{"formula": "ZrSi2N4", "sg": "Pm", "case": "ε_[010] = -1.2%, uniaxial", "xc": "DFT (PBE)", "remark": "doubtful: the k-points may have missed a band edge, or a crossing of bands", "electron effective mass m* [mₑ]": 1.12}
{"formula": "ScAl2N3", "sg": "Cm", "xc": "GLLB-SC", "electron effective mass m* [mₑ]": 0.33}
{"formula": "ordered Sn0.5Ge0.25Si0.25O2", "sg": "Pmmm", "xc": "DFT (PBE)", "electron effective mass m* [mₑ]": 0.20}
{"formula": "Al2BN3", "sg": "P3m1", "case": "under 6 GPa pressure", "xc": "DFT (PBEsol)", "remark": "doubtful", "electron effective mass m* [mₑ]": 0.56}
{"formula": "Li2TaNbO6", "sg": "R-3", "case": "+1.6% biaxial strain in the (0001) plane", "xc": "DFT (PBE)", "electron effective mass m* [mₑ]": 0.61}
{"formula": "ordered Mg0.4Zn0.6O", "sg": "Imm2", "case": "+0.5% isotropic strain within the (010) plane", "xc": "DFT (PBEsol)", "electron effective mass m* [mₑ]": 0.23}
{"formula": "Li3SrGaTe4", "sg": "P-43m", "xc": "DFT (PBE)", "electron effective mass m* [mₑ]": 0.27}
{"formula": "ordered Hg0.5Mg0.5Se0.5Te0.5", "sg": "R3m", "xc": "DFT (PBE)", "remark": "doubtful: the gap is so narrow that the bands may be inverted", "electron effective mass m* [mₑ]": 0.04}
{"formula": "HfZrSnO6", "sg": "P3m1", "xc": "DFT (PBEsol)", "electron effective mass m* [mₑ]": 0.70}
{"formula": "La2ScAlO6", "sg": "I4/m", "case": "+0.8% isotropic strain within the (001) plane", "xc": "DFT (PBEsol)", "electron effective mass m* [mₑ]": 0.69}
{"formula": "SnO2", "sg": "Fd-3m", "case": "at 1.5 GPa", "xc": "GLLB-SC", "electron effective mass m* [mₑ]": 0.33, "observed": "SnO2 (P42/mnm) at ambient pressure: electron mass = 0.3 m_e (density-of-states)"}
{"formula": "ordered ScIn0.5Ga0.5O3", "sg": "R3", "xc": "DFT-LDA", "electron effective mass m* [mₑ]": 0.42}